Simulation summary

[HSE06@PBE] rhombohedral ordered Ge1.5Si1.5N4 (R3), under +4.5% shear between [0001] and [11-20]: computed band gap = 4.46 eV
[GLLB-SC] BiSbSe3, 2D form: computed band gap = 1.34 eV
[HSE06@PBE] monoclinic ZrPtS4 (P2/m), uniaxial strain ∥ [010]: +2.4%, transverse dimensions constant (remark: doubtful: the step to a band edge, which was taken from another method's bands, may not hold here): computed band gap = 1.19 eV
[HSE06@PBE] hexagonal GaS (P-6m2): computed band gap = 2.24 eV; vs experiment: GaS (β): band gap 2.5 eV (indirect)